Calculated properties

crystal & space group & case & functional & remark & result \\
\hline
hafnium silicate & I4_1/amd & Mn on the Hf site, μ_tot(q = +2) = 5 μB, μ_tot(q = +1) = 4 μB & HISS & the spin is unsure; from an extrapolated curve; such values missed their lab check & Franck–Condon shift d_FC in charge state +2, from the geometry of charge state +1 1.64 eV \\
β-silicon nitride & - & Si-on-N antisite complexed with Al on the Si site, at the N site with 3 Si neighbors (average distance 1.73 Å), spin moment 1 μB in the +1 charge state and 0 μB in the 0 charge state & hybrid DFT (HSE06) & one charge is never the lowest (negative U); the pair isn't bound at some charges; such values missed their lab check & Franck–Condon shift d_FC in charge state +1, from the geometry of charge state 0 0.88 eV; S (q = +1, from the q = 0 geometry) 20; effective harmonic phonon energy of the q = +1 potential energy curve in the +1/0 configuration coordinate diagram 35 meV; Franck–Condon shift d_FC in charge state 0, from the geometry of charge state +1 1.10 eV; S (q = 0, from the q = +1 geometry) 20; effective harmonic phonon energy of the q = 0 potential energy curve in the +1/0 configuration coordinate diagram 49 meV \\
4H-SiC & P63mc & As on Si's site next to Cl on C's site, on the hexagonal site of C and the hexagonal site of Si, net spin 0 μB at charge 0 and 1 μB at charge -1 & hybrid DFT (HSE06) & depends on the cell's size; such values missed their lab check & Franck–Condon shift d_FC in charge state 0, from the geometry of charge state -1 0.63 eV; S (q = 0, from the q = -1 geometry) 11; effective harmonic phonon energy of the q = 0 potential energy curve in the 0/-1 configuration coordinate diagram 53 meV; Franck–Condon shift d_FC in charge state -1, from the geometry of charge state 0 0.41 eV; S (q = -1, from the q = 0 geometry) 7.9; effective harmonic phonon energy of the q = -1 potential energy curve in the 0/-1 configuration coordinate diagram 45 meV \\
α-quartz silica & P3_221 & interstitial F complexed with Hf on the Si site, total magnetic moment 1 μB for q = 0 and 0 μB for q = -1, metastable configuration at q = 0 & DFT (r2SCAN) & from an extrapolated curve; such values missed their lab check & Franck–Condon shift d_FC in charge state 0, from the geometry of charge state -1 0.95 eV; S (q = 0, from the q = -1 geometry) 23 \\
beta-gallium oxide & - & Re on the Ga site, at the Ga site with 6 O neighbors (average distance 2.00 Å), spin moment 2 μB in the +2 charge state and 3 μB in the +1 charge state & DD-r²SCAN & such values missed their lab check & Franck–Condon shift d_FC in charge state +2, from the geometry of charge state +1 1.03 eV; S (q = +2, from the q = +1 geometry) 19; effective harmonic phonon energy of the q = +2 potential energy curve in the +2/+1 configuration coordinate diagram 48 meV; Franck–Condon shift d_FC in charge state +1, from the geometry of charge state +2 1.08 eV; S (q = +1, from the q = +2 geometry) 20; effective harmonic phonon energy of the q = +1 potential energy curve in the +2/+1 configuration coordinate diagram 48 meV \\
IGZO & P2/m & Zn vacancy defect complexed with Sn on the Ga site, no cation disorder, net spin moment per supercell 1 μB in charge state 0 and 0 μB in charge state -1 & hybrid DFT (HSE06) & one charge is never the lowest (negative U); such values missed their lab check & Franck–Condon shift d_FC in charge state 0, from the geometry of charge state -1 0.79 eV; S (q = 0, from the q = -1 geometry) 22; effective harmonic phonon energy of the q = 0 potential energy curve in the 0/-1 configuration coordinate diagram 29 meV; Franck–Condon shift d_FC in charge state -1, from the geometry of charge state 0 1.11 eV; S (q = -1, from the q = 0 geometry) 29; effective harmonic phonon energy of the q = -1 potential energy curve in the 0/-1 configuration coordinate diagram 34 meV \\
tetragonal SrTiO3 & I4/mcm & Mo on Ti's site, net spin 2 μB at charge 0 and 3 μB at charge -1 & HISS & depends on the cell's size; may include a distortion of the host itself; such values missed their lab check & Franck–Condon shift d_FC in charge state 0, from the geometry of charge state -1 0.95 eV; S (q = 0, from the q = -1 geometry) 20; effective harmonic phonon energy of the q = 0 potential energy curve in the 0/-1 configuration coordinate diagram 39 meV; Franck–Condon shift d_FC in charge state -1, from the geometry of charge state 0 0.90 eV; S (q = -1, from the q = 0 geometry) 18; effective harmonic phonon energy of the q = -1 potential energy curve in the 0/-1 configuration coordinate diagram 39 meV \\
monoclinic zirconia & - & Ga on the Zr site, μ_tot(q = +2) = 3 μB, μ_tot(q = +1) = 2 μB & hybrid DFT (HSE06) & the same atoms are lower as another defect; from an extrapolated curve; such values missed their lab check & Franck–Condon shift d_FC in charge state +2, from the geometry of charge state +1 0.97 eV; S (q = +2, from the q = +1 geometry) 24 \\
bixbyite indium oxide & Ia-3 & As on the O site, total magnetic moment 0 μB for q = +5 and 1 μB for q = +4, metastable configuration at q = +5 & DD-r²SCAN & it has rearranged away from the named sites; one charge is never the lowest (negative U); an unsure charge correction; from an extrapolated curve; such values missed their lab check & Franck–Condon shift d_FC in charge state +4, from the geometry of charge state +5 2.53 eV \\
theta-alumina & - & interstitial H, μ_tot(q = +1) = 0 μB, μ_tot(q = 0) = 1 μB & DD-r²SCAN & one charge is never the lowest (negative U); such values missed their lab check & Franck–Condon shift d_FC in charge state +1, from the geometry of charge state 0 4.59 eV; S (q = +1, from the q = 0 geometry) 32; effective harmonic phonon energy of the q = +1 potential energy curve in the +1/0 configuration coordinate diagram 149 meV; effective harmonic phonon energy of the q = 0 potential energy curve in the +1/0 configuration coordinate diagram 77 meV; PL band width W(0 K) for hole capture by the 0 state 1.23 eV \\
rutile SnO2 & P42/mnm & Bi on Sn's site, net spin 1 μB at charge 0 and 0 μB at charge -1 & HISS & such values missed their lab check & Franck–Condon shift d_FC in charge state 0, from the geometry of charge state -1 0.93 eV; S (q = 0, from the q = -1 geometry) 15; effective harmonic phonon energy of the q = 0 potential energy curve in the 0/-1 configuration coordinate diagram 55 meV; Franck–Condon shift d_FC in charge state -1, from the geometry of charge state 0 0.94 eV; S (q = -1, from the q = 0 geometry) 16; effective harmonic phonon energy of the q = -1 potential energy curve in the 0/-1 configuration coordinate diagram 54 meV \\
calcium fluoride & Fm-3m & interstitial F, μ_tot(q = 0) = 1 μB, μ_tot(q = -1) = 0 μB & DD-r²SCAN & such values missed their lab check & Franck–Condon shift d_FC in charge state 0, from the geometry of charge state -1 2.29 eV; S (q = 0, from the q = -1 geometry) 54; effective harmonic phonon energy of the q = 0 potential energy curve in the 0/-1 configuration coordinate diagram 39 meV; Franck–Condon shift d_FC in charge state -1, from the geometry of charge state 0 2.57 eV; S (q = -1, from the q = 0 geometry) 60; effective harmonic phonon energy of the q = -1 potential energy curve in the 0/-1 configuration coordinate diagram 40 meV \\
wurtzite AlN & P63mc & B on Al's site next to a vacancy of N, net spin 1 μB at charge 0 and 0 μB at charge -1 & HISS & a lower electronic state was found; such values missed their lab check & Franck–Condon shift d_FC in charge state 0, from the geometry of charge state -1 1.86 eV; Franck–Condon shift d_FC in charge state -1, from the geometry of charge state 0 1.56 eV \\
zinc-blende GaAs & F-43m & vacancy of As next to interstitial H, net spin 0 μB at charge 0 and 1 μB at charge -1, in a metastable form at charge 0 and -1 & DD-r²SCAN & one charge is never the lowest (negative U); such values missed their lab check & Franck–Condon shift d_FC in charge state 0, from the geometry of charge state -1 0.40 eV; S (q = 0, from the q = -1 geometry) 32; effective harmonic phonon energy of the q = 0 potential energy curve in the 0/-1 configuration coordinate diagram 12 meV; effective harmonic phonon energy of the q = -1 potential energy curve in the 0/-1 configuration coordinate diagram 13 meV; PL band width W(0 K) for hole capture by the -1 state 0.13 eV \\
zinc-blende ZnSe & - & interstitial H, μ_tot(q = +1) = 0 μB, μ_tot(q = 0) = 1 μB & DD-r²SCAN & a lower electronic state was found; one charge is never the lowest (negative U); such values missed their lab check & Franck–Condon shift d_FC in charge state +1, from the geometry of charge state 0 2.85 eV \\
wurtzite gallium nitride & - & O on the N site complexed with Li on the Ga site, μ_tot(q = 0) = 1 μB, μ_tot(q = -1) = 0 μB & DFT (r2SCAN) & from an extrapolated curve; such values missed their lab check & Franck–Condon shift d_FC in charge state 0, from the geometry of charge state -1 0.31 eV; S (q = 0, from the q = -1 geometry) 7.8 \\
diamond-cubic Ge & Fd-3m & C on Ge's site next to C on Ge's site, net spin 1 μB at charge -1 and 0 μB at charge -2 & hybrid DFT (HSE06) & the spin is unsure; the pair isn't bound at some charges; such values missed their lab check & Franck–Condon shift d_FC in charge state -1, from the geometry of charge state -2 0.12 eV; S (q = -1, from the q = -2 geometry) 5.7; effective harmonic phonon energy of the q = -1 potential energy curve in the -1/-2 configuration coordinate diagram 21 meV; Franck–Condon shift d_FC in charge state -2, from the geometry of charge state -1 0.13 eV; S (q = -2, from the q = -1 geometry) 5.9; effective harmonic phonon energy of the q = -2 potential energy curve in the -1/-2 configuration coordinate diagram 23 meV \\
zinc-blende Ge0.5Si0.5 & - & Ta on the Ge site & hybrid DFT (HSE06) & unreliable, as a larger cell changes the relaxation energy greatly & Franck-Condon shift d_FC for capture of an electron by a center of charge 0 0.11 eV \\
zinc-blende GaP & F-43m & Ni on Ga's site, net spin 3 μB at charge 0 and 2 μB at charge -1 & HISS & such values missed their lab check & Franck–Condon shift d_FC in charge state 0, from the geometry of charge state -1 0.18 eV; S (q = 0, from the q = -1 geometry) 8.5; effective harmonic phonon energy of the q = 0 potential energy curve in the 0/-1 configuration coordinate diagram 19 meV; Franck–Condon shift d_FC in charge state -1, from the geometry of charge state 0 0.15 eV; S (q = -1, from the q = 0 geometry) 6.7; effective harmonic phonon energy of the q = -1 potential energy curve in the 0/-1 configuration coordinate diagram 20 meV \\
CuAu-I ordered InGaAs2 & P-4m2 & Fe on Ga's site, net spin 5 μB at charge 0 and 4 μB at charge -1 & HISS & a lower electronic state was found; such values missed their lab check & Franck–Condon shift d_FC in charge state 0, from the geometry of charge state -1 0.11 eV; S (q = 0, from the q = -1 geometry) 5.2; effective harmonic phonon energy of the q = 0 potential energy curve in the 0/-1 configuration coordinate diagram 19 meV; Franck–Condon shift d_FC in charge state -1, from the geometry of charge state 0 0.11 eV; S (q = -1, from the q = 0 geometry) 5.2; effective harmonic phonon energy of the q = -1 potential energy curve in the 0/-1 configuration coordinate diagram 20 meV \\
wurtzite ZnO & P63mc & Sb on Zn's site, net spin 0 μB at charge +3 and 1 μB at charge +2, in a metastable form at charge +2 & DFT (r2SCAN) & one charge is never the lowest (negative U); such values missed their lab check & Franck–Condon shift d_FC in charge state +3, from the geometry of charge state +2 0.79 eV; S (q = +3, from the q = +2 geometry) 16; effective harmonic phonon energy of the q = +3 potential energy curve in the +3/+2 configuration coordinate diagram 47 meV; effective harmonic phonon energy of the q = +2 potential energy curve in the +3/+2 configuration coordinate diagram 30 meV \\
silicon-I & - & substitutional Te complexed with substitutional Ga, μ_tot(q = +1) = 0 μB, μ_tot(q = 0) = 1 μB & HISS & depends on the cell's size; such values missed their lab check & Franck–Condon shift d_FC in charge state +1, from the geometry of charge state 0 0.02 eV; S (q = +1, from the q = 0 geometry) 1.0; effective harmonic phonon energy of the q = +1 potential energy curve in the +1/0 configuration coordinate diagram 23 meV; Franck–Condon shift d_FC in charge state 0, from the geometry of charge state +1 0.02 eV; S (q = 0, from the q = +1 geometry) 0.90; effective harmonic phonon energy of the q = 0 potential energy curve in the +1/0 configuration coordinate diagram 20 meV \\
carbon & Fd-3m & substitutional Pt, μ_tot(q = +1) = 1 μB, μ_tot(q = 0) = 0 μB & DD-r²SCAN & the spin is unsure; a lower electronic state was found; such values missed their lab check & Franck–Condon shift d_FC in charge state +1, from the geometry of charge state 0 0.35 eV; S (q = +1, from the q = 0 geometry) 16; effective harmonic phonon energy of the q = +1 potential energy curve in the +1/0 configuration coordinate diagram 22 meV; Franck–Condon shift d_FC in charge state 0, from the geometry of charge state +1 0.34 eV; S (q = 0, from the q = +1 geometry) 11; effective harmonic phonon energy of the q = 0 potential energy curve in the +1/0 configuration coordinate diagram 30 meV \\
hexagonal lanthanum oxide & P-3m1 & interstitial O, total magnetic moment 0 μB for q = 0 and 1 μB for q = -1, metastable configuration at q = -1 & HISS & one charge is never the lowest (negative U); from an extrapolated curve; such values missed their lab check & Franck–Condon shift d_FC in charge state -1, from the geometry of charge state 0 1.03 eV; S (q = -1, from the q = 0 geometry) 31 \\
cubic Sc2O3 & Ia-3 & vacancy of Sc, on the Sc site with 6 O neighbours at a mean 2.12 Å, net spin 1 μB at charge +2 and 0 μB at charge +1 & DD-r²SCAN & the same atoms are lower as another defect; the spin is unsure; may be a broken-symmetry spin state; such values missed their lab check & Franck–Condon shift d_FC in charge state +2, from the geometry of charge state +1 1.24 eV; S (q = +2, from the q = +1 geometry) 25; effective harmonic phonon energy of the q = +2 potential energy curve in the +2/+1 configuration coordinate diagram 44 meV; Franck–Condon shift d_FC in charge state +1, from the geometry of charge state +2 1.37 eV; S (q = +1, from the q = +2 geometry) 26; effective harmonic phonon energy of the q = +1 potential energy curve in the +2/+1 configuration coordinate diagram 49 meV \\
monoclinic HfO2 & P21/c & interstitial Ni, net spin 0 μB at charge 0 and 1 μB at charge -1 & DD-r²SCAN & a lower electronic state was found; one charge is never the lowest (negative U); from an extrapolated curve; such values missed their lab check & Franck–Condon shift d_FC in charge state -1, from the geometry of charge state 0 0.98 eV; S (q = -1, from the q = 0 geometry) 25 \\
C-type yttrium oxide & - & Ge on the Y site, at the Y site with 6 O neighbors (average distance 2.28 Å), spin moment 1 μB in the 0 charge state and 0 μB in the -1 charge state & DFT (r2SCAN) & one charge is never the lowest (negative U); such values missed their lab check & Franck–Condon shift d_FC in charge state 0, from the geometry of charge state -1 1.29 eV; Franck–Condon shift d_FC in charge state -1, from the geometry of charge state 0 1.46 eV \\
rutile germanium dioxide & P4_2/mnm & W on the Ge site, μ_tot(q = +1) = 1 μB, μ_tot(q = 0) = 2 μB & DFT (r2SCAN) & one charge would lose its carrier to a band; such values missed their lab check & Franck–Condon shift d_FC in charge state +1, from the geometry of charge state 0 0.78 eV; S (q = +1, from the q = 0 geometry) 9.6; effective harmonic phonon energy of the q = +1 potential energy curve in the +1/0 configuration coordinate diagram 77 meV; effective harmonic phonon energy of the q = 0 potential energy curve in the +1/0 configuration coordinate diagram 75 meV; PL band width W(0 K) for hole capture by the 0 state 0.60 eV \\
sphalerite-type cadmium telluride & - & Ni on the Cd site, μ_tot(q = 0) = 2 μB, μ_tot(q = -1) = 1 μB & DFT (r2SCAN) & such values missed their lab check & Franck–Condon shift d_FC in charge state 0, from the geometry of charge state -1 0.15 eV; S (q = 0, from the q = -1 geometry) 16; effective harmonic phonon energy of the q = 0 potential energy curve in the 0/-1 configuration coordinate diagram 8 meV; Franck–Condon shift d_FC in charge state -1, from the geometry of charge state 0 0.15 eV; S (q = -1, from the q = 0 geometry) 15; effective harmonic phonon energy of the q = -1 potential energy curve in the 0/-1 configuration coordinate diagram 8 meV \\
wurtzite BeO & P63mc & F on O's site, net spin 1 μB at charge -2 and 0 μB at charge -3, in a metastable form at charge -2 & DFT (r2SCAN) & it has rearranged away from the named sites; one charge is never the lowest (negative U); such values missed their lab check & Franck–Condon shift d_FC in charge state -2, from the geometry of charge state -3 2.27 eV; Franck–Condon shift d_FC in charge state -3, from the geometry of charge state -2 1.89 eV \\
ordered Hf0.5Zr0.5O2 & Pc & Zn on the Hf site, μ_tot(q = 0) = 0 μB, μ_tot(q = -1) = 1 μB & DD-r²SCAN & a lower electronic state was found; one charge is never the lowest (negative U); such values missed their lab check & Franck–Condon shift d_FC in charge state 0, from the geometry of charge state -1 2.87 eV; Franck–Condon shift d_FC in charge state -1, from the geometry of charge state 0 4.33 eV \\
anatase titanium dioxide & - & N on the O site, total magnetic moment 2 μB for q = +3 and 1 μB for q = +2, metastable configuration at q = +3 & hybrid DFT (HSE06) & one charge is never the lowest (negative U); such values missed their lab check & Franck–Condon shift d_FC in charge state +3, from the geometry of charge state +2 1.53 eV; Franck–Condon shift d_FC in charge state +2, from the geometry of charge state +3 1.65 eV \\